tetragonal Bi$_{2}$Sr$_{4}$O (space group I4mm) by r2SCAN -> volume 31.8 Å³/atom
InGa3Sb4 (space group P-43m) by r2SCAN+rVV10 -> volume 29.9 Å³/atom
rhombohedral SnCa$_{3}$Te$_{4}$ (space group R$\bar{3}$m) by HSE06 -> volume 32.6 Å³/atom
cubic Os$_{6}$Pa$_{2}$B (space group Fm$\bar{3}$m) by r2SCAN -> volume 15.6 Å³/atom